1. Nb-site W in amorphous Ni60Nb40, mean of the per-site values: r2SCAN (remark: not checked against measurements; a learned potential made the glass; only 2 sites gave a value; sites were chosen for an easy hop of the host's atom) Eb(solute–V_Nb), neighbouring pair, positive for attraction -0.13 eV, Em (hop into adjacent Nb vacancy) 1.27 eV
2. Nb-site Ti in amorphous NbN, mean of the per-site values: PBEsol on r2SCAN geometries (remark: not checked against measurements; a learned potential made the glass; sites were chosen for an easy hop of the host's atom) Eb(solute–V_Nb), neighbouring pair, positive for attraction -0.06 eV, Em (hop into adjacent Nb vacancy) 1.11 eV, ΔEa vs Nb self-diffusion, vacancy hop (barrier difference − binding) -0.37 eV
3. Nb-site Mo in amorphous Ni60Nb40, mean of the per-site values: RPBE on r2SCAN geometries (remark: not checked against measurements; a learned potential made the glass; some hops differ from the host atom's; only 2 sites gave a value; sites were chosen for an easy hop of the host's atom) Eb(solute–V_Nb), neighbouring pair, positive for attraction -0.15 eV